Simulation summary

We ran DD-r²SCANH with spin-orbit coupling on WBi2O6 (C2/m) and found that its lowest direct band-to-band transition energy minus band gap in DD-r2SCANH is 0.23 eV. When MgSiAsP (013) (I212121) is calculated with r²SCAN+rVV10, the surface energy is 0.98 J m-2. We ran r²SCAN on potassium graphite (KC8) and found that its formation enthalpy is -0.05 eV/atom. In experiments on it, the formation enthalpy is -7.8 kcal/mol (298 K). When an isolated V impurity in Co2FeMn (P4/mmm) is calculated with r²SCAN, the V solution enthalpy is -0.83 eV, the dissolution energy of vanadium at saturation is -0.43 eV and the misfit volume of V is 2.9 Å3. When WPb15S48 (P1) is calculated with r²SCAN+rVV10, the calculated density is 4.73 g/cc, the energy relative to competing phases is 107 meV per atom and the atomization energy per atom is 3.42 eV/atom. When Cu3PbO6 (10-1) (C2/m) is calculated with RPBE (remark: relaxed again to a c axis 14% longer than its try's), the energy of oxygen adsorption with the revised Perdew–Burke–Ernzerhof (RPBE) functional is 3.18 eV. We ran r²SCAN on Ni2Nb3Si (Fd-3m) and found that its rigidity modulus is 64 GPa and its Young's modulus (Y) is 174 GPa. We ran r²SCAN+U+rVV10, without spin-orbit coupling, over all directions on alpha-MoMnO4 (C2/m) and found that its average electron effective mass is 4.91 m₀. When Pd5B (12-1) (P21/c) is calculated with RPBE, the surface energy is 1.22 J m-2. We ran r²SCAN on Zr8N5 (021) (C2/m) and found that its surface energy is 2.40 J m-2. When Hf4ON (P21/c) is calculated with r²SCAN, the magnetization M is 0.00 μB/atom. When Al16Co7Zr6 (100) (Fm-3m) is calculated with r²SCAN, the surface energy is 2.13 J m-2. We ran r²SCAN+rVV10 on rock-salt RbI (Fm-3m) and found that its calculated density is 3.60 g/cc, its energy relative to competing phases is -282 meV per atom and its atomization energy per atom is 2.84 eV/atom. As measured, RbI (Fm-3m) has a density of 3.551 g/cm³ (rock salt, single crystal, 295 K, X-ray) and a cohesive energy of 2.71 eV per atom (NaCl structure). When a neutral missing copper atom (v_Cu) in CdCu2SiS4 (Pmn21) is calculated with r²SCAN, the M_tot(with vacancy) − M_tot(pristine) is 0.00 μB. When GeAs2Te4 (R-3m) is calculated with HSE06, the theoretical direct band gap is 0.72 eV and the theoretical band gap with SOC is 0.31 eV. We ran HSE06 on TaCu3Te4 (I-42m) and found that its theoretical direct band gap is 1.07 eV and its theoretical band gap with SOC is 0.54 eV. When Ga8Pt2Co3 (Cmmm) is calculated with PBEsol, the calculated density is 9.73 g/cc, the energy relative to competing phases is 41 meV per atom and the density of states at the Fermi level is 0.31 per eV per atom. When Ba5Sb2O2 (Ima2) is calculated with r²SCAN, the formation enthalpy is -1.98 eV/atom. We ran r²SCAN on SnMn3N antiperovskite and found that its calculated density is 7.12 g/cc, its energy relative to competing phases is -7 meV per atom, its atomization energy per atom is 3.87 eV/atom and its density of states at the Fermi level is 0.43 per eV per atom. We ran r²SCAN+rVV10 on ZnFeSi2O6 (C2/c) and found that its formation enthalpy is -2.42 eV/atom. We ran r²SCAN on MnLaGe2 (Cmcm) and found that its magnetization M is 0.00 μB/atom. When Hf4C3 (C2/m) is calculated with r²SCAN, the calculated density is 12.48 g/cc, the energy relative to competing phases is 13 meV per atom, the atomization energy per atom is 7.87 eV/atom and the density of states at the Fermi level is 0.29 per eV per atom. When AgLaO2 (R-3m) is calculated with B3LYP, the static dielectric constant ε_0 is 11.5. We ran r²SCAN+U on TiFe2Ca3O8 (P21) and found that its formation enthalpy is -2.80 eV/atom.